| Formula | Space group | Case | Method | Calculated band gap [eV] |
|---|---|---|---|---|
| TiTaNiAl₅ | P4/mmm | - | HSE12 | 0.0 |
| NbPd₂ | Immm | (001)-plane biaxial strain: +2.4%, cell clamped out of plane | PBEsol | 0.0 |
| Mg₂Ti₂Ir₂InAl | P4̄m2 | (001) plane strained biaxially by +1% | GW (G0W0 from PBEsol) | 1.1 |
| Al₂SSe₂ | Immm | - | SCAN | 0.5 |
| PdPt₂NiGe₂ | P3m1 | - | LDA | 0.0 |
| Ni₂Pt | P3̄m1 | - | PBEsol | 0.0 |
| CSe₂ | Pa3̄ | external pressure of 0.5 GPa | LDA | 1.9 |
| FePd₂PtNi₄ | Pmmm | - | PBEsol | 0.0 |